{"compound": "AlAs3In2", "space_group": "I-4m2, No. 119", "method": "HSE06@PBE", "calculated Eg [eV]": 1.0}
{"compound": "BeCd2MgS4", "space_group": "P3m1, No. 156", "method": "PET-OMat-S (machine-learned potential)", "elastic stiffness coefficient c44 [GPa]": 16.18, "Poisson's ratio from the Hill-averaged bulk and shear moduli": 0.377, "speed of sound (longitudinal, polycrystalline) [km/s]": 4.669, "shear sound speed (polycrystalline) [km/s]": 2.076, "θD^el [K]": 247.3}
{"compound": "InS", "space_group": "C2/m", "experiment": "InS (orthorhombic, Pnnm): band gap = 1.9 eV", "method": "PBE+D3", "calculated Eg [eV]": 0.8}
{"compound": "ScYTa2O8", "space_group": "C2", "method": "SevenNet-l3i5 (machine-learned potential)", "frequency of the lowest Γ-point optical mode (negative values denote imaginary frequencies) [cm-1]": 99.62}